First-principles data

Within r²SCAN+rVV10, IrBiO3 [P6322, hexagonal] is found to have a volume of 13.9 Å³/atom. Within r²SCAN+rVV10, ZrSc2O4F2 [Pbca, orthorhombic] is found to have a shear modulus of 84 GPa and a Young's modulus of 221 GPa. Fe5ZnAl9 [I4] was studied in r2SCAN meta-GGA, where its volume equals 12.7 Å³/atom. Within r2SCAN meta-GGA, ScCuS2 [P3m1, trigonal] is found to have an energy of formation of -1.49 eV/atom. WTi2Al3La4Ba2O18 [P-3, trigonal] was studied in HSE06 hybrid DFT, where its calculated least direct gap equals 1.27 eV, its density equals 6.91 g/cm³ and its energy above competing phases equals 96 meV/atom. Heusler AlAu2Sc was studied in r2SCAN meta-GGA, where its energy of formation equals -0.73 eV/atom. CsCoBr3 [P63/mmc] was studied in HSE06 hybrid DFT, where its calculated least direct gap equals 2.94 eV. Within r2SCAN meta-GGA, Ga2CuSi2N5 [Cmc21, orthorhombic] is found to have an energy of formation of -0.77 eV/atom. Within PET-MAD, harmonic, on a structure that the potential relaxed and DFT didn't, Ge3MoN3 [P-1, triclinic] is found to have a lowest optical phonon at Γ (negative if imaginary) by a learned potential of 21 cm⁻¹, a highest phonon at Γ without the LO shift by a learned potential of 895 cm⁻¹, a lowest phonon among the waves that double the cell (negative if imaginary) by a learned potential of 12 cm⁻¹, a most imaginary phonon (negative, or 0 if there is none) by a learned potential of 0 cm⁻¹, a top of the phonon spectrum by a learned potential of 895 cm⁻¹ and a mean phonon frequency by a learned potential of 376 cm⁻¹. TaMoO4 [P-1] was studied in r2SCAN meta-GGA, where its net moment equals 0.00 μB/atom. FeCo3Rh4Si4 [Pm] (double counting: fixed, bands: r2scan, kelvin: 600) was studied in r²SCAN+DMFT at 600 K with a fixed double counting, paramagnetic, where its paramagnet's gap by DMFT equals 0.0 eV, its mass enhancement by DMFT equals 1.44, its electronic heat capacity coefficient γ by DMFT, per formula unit equals 24.5 mJ/(mol K²), its paramagnet's largest lasting local moment along one axis by DMFT equals 0.58 μB and its largest instantaneous local moment along one axis by DMFT equals 1.77 μB. Within r2SCAN meta-GGA, LiMnSe2 [P-31m] is found to have a density of 5.00 g/cm³, an energy above competing phases of 47 meV/atom, a cohesive energy of 3.45 eV/atom and a states at Fermi level of 0.27 per eV per atom. VTaSbTe6 [P21/m, monoclinic] was studied in r²SCAN+rVV10, where its net moment equals 0.00 μB/atom. Within r2SCAN meta-GGA, Al2Mn5K3Ge2O18 [P1, triclinic] is found to have a density of 3.57 g/cm³, an energy above competing phases of 39 meV/atom and a cohesive energy of 5.06 eV/atom. Within r²SCAN+rVV10, the (110) Na2CsSbSe4 surface [I-42m, tetragonal] is found to have a surface energy of 0.33 J/m2. Within r2SCAN meta-GGA, Co2HfGe [Pnma] is found to have a density of 10.88 g/cm³, an energy above competing phases of 141 meV/atom, a cohesive energy of 5.26 eV/atom and a states at Fermi level of 0.34 per eV per atom.